Hg3InGa2Te3I3 [P31m] by r²SCAN+rVV10 → hole conductivity effective mass (directional harmonic mean) 0.339 m_e, HgGaTeI–HgInTeI mixing energy (P3m1 endmembers as reference) 0.339 meV atom⁻¹
SnSiGe2 [Imm2], (010) surface, 13.6 Å film, hydrogen-capped by DFT (r2SCAN) → IP 4.23 eV
RaF2 [Fm-3m], (110) surface, 9.0 Å film by DFT-PBEsol → surface energy γ 0.40 J/m2
RbMnP [P4/nmm], neutral P vacancy defect, calculated in a cell of 24 atoms by HSEsol (remark: doubtful: the result may owe much to the strain of another method's geometry) → total magnetic moment per cell 28.93 μB, maximum spin magnetic moment on a single atom 3.700 μB
In5GaSe3S3 [P3m1], Te dopant on a Se site (site 3 of 3), 16.7% Te doping by HSE06+D3 → computed largest E_g near the Fermi energy 0.619 eV, computed gap between the highest occupied and lowest unoccupied levels 0.619 eV
HfSn4Se10 [P-3m1] by SevenNet-0+D3(BJ) (machine-learned potential) (remark: doubtful: it relaxed to a cell whose proportions differ from the given one's by over 8%) → G_H 15.11 GPa, modulus of elasticity (Hill average) 39.91 GPa, elastic stiffness coefficient c11 88.97 GPa, elastic stiffness coefficient c12 36.92 GPa, elastic stiffness coefficient c13 20.27 GPa, elastic stiffness coefficient c33 37.94 GPa
Fe4Co6Ni5Pd [P1] by DFT-PBEsol → magnetic moment per atom 1.46 μB/atom
Cs2TcFCl5 [I4mm] by DFT-PBEsol (remark: doubtful: the average over energy may be far from the value at the Fermi level itself, and can even change the other way) → N(E) within ~0.4 eV of E_F 0.896 states/eV per atom
Zr2TaS6, neutral Zr vacancy in a sheet, 27-atom cell, from the pure elements by r²SCAN+SOC (remark: doubtful: it includes the strain energy of another functional's geometry) → defect formation enthalpy ΔH_f 6.36 eV
CuP4 [P2_1/c], (010) face, 7.3 Å thick by DFT (r2SCAN) → surface energy γ 0.68 J/m2
TiTaNbRh [F-43m], (110) surface, 6.7 Å film by DFT-PBEsol → surface energy γ 2.54 J/m2
IrRh [Pmmn] by DFT (LDA) → N(E) within ~0.2 eV of E_F 1.039 states/eV per atom
In3Al2P4Sb [R3m] by hybrid DFT (HSE06) → enthalpy of formation -0.37 eV atom⁻¹
CsCaP [P4/nmm], neutral P vacancy defect, calculated in a cell of 48 atoms by DD-r²SCANH (remark: doubtful) → total magnetic moment per cell 1 μB
Pt7Ag6 [R-3m], neutral Ag-on-Pt antisite (6-fold site), 52-atom cell by v2-sregTM → N(E) within ~0.4 eV of E_F 0.517 states/eV per atom
Al7P5As2 [Cm], neutral P-on-Al antisite defect (site 2 of 7), calculated in a cell of 42 atoms by DFT (r2SCAN) → average outward movement of the atoms coordinating the defect site 0.063 Å, maximum host-atom displacement 0.094 Å
InCoTiS3 [P2_1/m], neutral Co vacancy defect, 36-atom supercell, elemental reference states by PET-OMat-S (machine-learned potential) → defect formation enthalpy ΔH_f 0.73 eV
orthorhombic zinc silicon nitride, Rh dopant on a Zn site, on 1 of 8 sublattice sites by GW (G0W0 from r²SCAN) → computed largest E_g near the Fermi energy 2.183 eV, computed gap between the highest occupied and lowest unoccupied levels 2.183 eV
Cd2ZnSe3 [P3m1], Ga substituting for Cd (site 2 of 2), 1 in 8 by r²SCAN+D3(BJ)-ATM → substitutional energy 1.07 eV
YVN2 [P6_3/mmc], (11-20) face, 6.1 Å thick by optPBE-vdW (remark: doubtful: it includes the strain energy of another functional's geometry) → surface energy γ 1.95 J/m2
BiSbTe3 [Pmn2_1], nanosheet, 1L by HSE06+D3 → computed E_g (direct) 1.348 eV
MgBeCd2Te4 [P1], As dopant on a Te site (site 1 of 4), on 1 of 16 sublattice sites by DFT (r2SCAN) → cell parameter a 4.367 Å, cell length b 7.725 Å, unit-cell parameter c 7.734 Å, mean shortest interatomic distance from the doping site 2.216 Å, relative change in mean atomic volume -1.809 %
Cs2GeCl5Br [I4mm], (100) face, 11.0 Å thick by DFT (r2SCAN) → electron affinity (EA) 4.67 eV
ordered Sn0.2Si0.8 [Imma], neutral Si interstitial, calculated in a cell of 50 atoms by r²SCAN+rVV10 (remark: doubtful) → total magnetic moment per cell 0.492 μB, maximum spin magnetic moment on a single atom 0.098 μB
SrMg6Au4 [P-6m2], neutral Mg-on-Au antisite defect (9-fold site), 33-atom supercell, elemental reference states by hybrid DFT (HSE06) (remark: doubtful: it includes the strain energy of another functional's geometry) → defect formation enthalpy ΔH_f 2.52 eV
CaRhN [P4/mmm] by hybrid DFT (HSE06) (remark: doubtful: it includes the strain energy of another functional's geometry) → enthalpy of formation -0.62 eV atom⁻¹
CoAg3Al3 [R3m] by MACE-MPA-0 (machine-learned potential) → bulk modulus 94 GPa
TaNb2W4Mo [Pmmm], vanadium dopant on a Nb site, on 1 of 8 sublattice sites by hybrid DFT (HSE06) → substitutional energy 0.06 eV
Mn2Fe [C2/m], (100) face, 17.3 Å thick by DFT-PBEsol → N(E) within ~0.2 eV of E_F 1.206 states/eV per atom
InAl3PAs3 [Pmm2], neutral P-on-In antisite defect, calculated in a cell of 32 atoms by hybrid DFT (HSE06) (remark: doubtful: the k-points may have missed a band edge, or a crossing of bands) → computed gap between the highest occupied and lowest unoccupied levels 0.508 eV
VAgAl2 [P4/mmm] by DFT (r2SCAN) → N(E) within ~0.2 eV of E_F 0.356 states/eV per atom, mean Fermi speed 4.352 10⁵ m/s
CdO [I4/m], (101) surface, 10.4 Å film by vdW-DF3-opt2 → computed band gap 0.73 eV; vs measured: bulk CdO (Fm-3m): optical gap 2.5 eV